When Ru2Rh4In5Ga (space group I4mm) (+2% uniaxial strain along [110]) is calculated with DFT-PBEsol (remark: without LO-TO splitting), the maximum zone-center phonon frequency (no LO-TO splitting) is 232 cm⁻¹.

We ran DFT-r2SCAN on GeRu2O6 (space group P-31m) (at the lattice parameters of PbRu2O6) (remark: without LO-TO splitting) and found that its maximum zone-center phonon frequency (no LO-TO splitting) is 564 cm⁻¹.

We ran DFT-r2SCAN on LiIrTe2 (space group P-3m1) (remark: without LO-TO splitting) and found that its maximum zone-center phonon frequency (no LO-TO splitting) is 250 cm⁻¹.

When Sc4Nb3Se (space group Cmmm) is calculated with MACE-MPA-0 (machine-learned potential) (remark: without LO-TO splitting), the maximum zone-center phonon frequency (no LO-TO splitting) is 245 cm⁻¹.

We ran CHGNet 0.3.0 (machine-learned potential) on CrB-type TaB (remark: without LO-TO splitting) and found that its maximum zone-center phonon frequency (no LO-TO splitting) is 336 cm⁻¹.

When AlBiSe3 (space group C2/m) is calculated with MACE-MPA-0+D3(BJ) (machine-learned potential) (remark: without LO-TO splitting), the maximum zone-center phonon frequency (no LO-TO splitting) is 349 cm⁻¹.

When InGa6P5As2 (space group R3m) is calculated with PET-OMat-S (machine-learned potential) (remark: without LO-TO splitting), the maximum zone-center phonon frequency (no LO-TO splitting) is 362 cm⁻¹.

When In5N2As3 (space group Imm2) is calculated with DFT-r2SCAN (remark: without LO-TO splitting), the maximum zone-center phonon frequency (no LO-TO splitting) is 535 cm⁻¹.